{"compound": "CsVI3", "space_group": "P63/mmc", "method": "HSE06 hybrid DFT", "remark": "not the ground state", "net spin moment [μ_B/atom]": 0.60}
{"compound": "MnPt7Ge2", "space_group": "I4/mmm", "system": "(100) surface, 5.9 Å film", "method": "DFT (PBEsol)", "net spin moment [μ_B/atom]": 0.40}
{"compound": "CrMnAl2(110) surface", "space_group": "P4mm", "system": "4.1 Å film", "method": "PBEsol+SOC", "net spin moment [μ_B/atom]": 0.11}
{"compound": "Sr2CuP2O8(001) surface", "space_group": "C2/m", "system": "12.6 Å film", "method": "r2SCAN meta-GGA", "remark": "not the ground state", "net spin moment [μ_B/atom]": 0.08}
{"compound": "Fe3Co2Ni", "space_group": "P4mm", "system": "(110) surface, 5.2 Å film", "method": "HISS", "net spin moment [μ_B/atom]": 2.41}
{"compound": "CrRu3(0001) surface", "space_group": "P63/mmc", "system": "10.6 Å film", "method": "DFT (PBEsol)", "net spin moment [μ_B/atom]": 0.14}
{"compound": "Fe3Co2(001) surface", "space_group": "I4/mmm", "system": "14.1 Å film", "method": "r2SCAN meta-GGA", "net spin moment [μ_B/atom]": 2.51}
{"compound": "NiC4N2H8O4", "space_group": "C2/m", "system": "2D slab, 2 layers", "method": "r2SCAN meta-GGA", "net spin moment [μ_B/atom]": 0.11}